DFT-PBEsol predicts that the (100) surface of Mn5ZnGa2 in I4/mmm (5.6 Å film) (remark: doubtful) has a maximum spin magnetic moment on a single atom of 3.059 μB.